First-principles data

Task: estimate the PBE result for monoclinic PtVS4 in P2/m (at 6 GPa).
Answer: density of states within about 0.2 eV of the Fermi level 0.425 states/eV per atom, spin polarisation near the Fermi level 70.53 % and largest spin moment on one atom 1.091 μB

Q: What does PBE give for ZrNbCN in R3m (+1% biaxial strain in the (0001) plane)?
A: The density of states within about 0.2 eV of the Fermi level is 0.350 states/eV per atom, the mean Fermi velocity is 6.481 10⁵ m/s, the energy relative to the unstrained cell is 3.595 meV/atom and the mean in-plane stress, positive in tension is 4.797 GPa.

Task: estimate the PBE+SOC result for hexagonal LiNiLa in P-62m.
Answer: density of states within about 0.2 eV of the Fermi level 0.623 states/eV per atom

Q: What does PBE give for tetragonal Ni2Pt2GeSi3 in P4mm (+2% biaxial strain in the (001) plane, other dimensions held)?
A: The density of states within about 0.2 eV of the Fermi level is 0.286 states/eV per atom, the energy relative to the unstrained cell is 10.75 meV/atom and the mean in-plane stress, positive in tension is 5.866 GPa.

Q: What does LDA give for LaNi2Sn2 in I4/mmm?
A: The density of states within about 0.2 eV of the Fermi level is 0.764 states/eV per atom.

Task: estimate the r²SCAN result for PtAgRhAl in Pmmm.
Answer: density of states within about 0.2 eV of the Fermi level 0.699 states/eV per atom and mean Fermi velocity 3.774 10⁵ m/s

Task: estimate the r²SCAN result for L12 Cu3Pt.
Answer: density of states within about 0.2 eV of the Fermi level 0.405 states/eV per atom, mean Fermi velocity 6.410 10⁵ m/s, shear modulus (Hill average) 61.79 GPa, Young's modulus (Hill average) 167.3 GPa, elastic constant C11 236.4 GPa and elastic constant C12 168.7 GPa

Task: estimate the WC result for AuTa in P4/mmm (on the lattice of AuCu).
Answer: density of states within about 0.2 eV of the Fermi level 0.677 states/eV per atom and mean Fermi velocity 6.185 10⁵ m/s

Q: What does PW91 give for cubic Ag3Pt in Pm-3m?
A: The density of states within about 0.2 eV of the Fermi level is 0.320 states/eV per atom and the mean Fermi velocity is 8.877 10⁵ m/s.

Task: estimate the PBEsol result for monoclinic NiTi2ZrSi4 in Pm (+4.5% shear strain between [100] and [010]).
Answer: density of states within about 0.2 eV of the Fermi level 0.580 states/eV per atom

Q: What does PBEsol give for orthorhombic NbRuO4 in Cmmm (+2.4% biaxial strain in the (100) plane, other dimensions held)?
A: The density of states within about 0.2 eV of the Fermi level is 0.664 states/eV per atom, the spin polarisation near the Fermi level is -13.92 %, the largest spin moment on one atom is 0.226 μB, the energy relative to the unstrained cell is 23.34 meV/atom and the mean in-plane stress, positive in tension is 13.65 GPa.

Q: What does RPBE give for CoFePt3Ni3 in P-4m2?
A: The density of states within about 0.2 eV of the Fermi level is 1.148 states/eV per atom, the spin polarisation near the Fermi level is -71.99 % and the largest spin moment on one atom is 3.124 μB.